DFT results

TaMo$_3$Se$_7$Te (space group P3m1), at 4.5 GPa
functional: r2SCAN+rVV10
density of electronic states g(E) within roughly 0.4 eV on either side of the Fermi level: 0.215 states/eV per atom

Mg$_5$SeTe$_4$ (space group I$\bar{4}$m2), -2% biaxial strain parallel to (001)
functional: PBEsol+D3
computed band gap E$_g$: 2.32 eV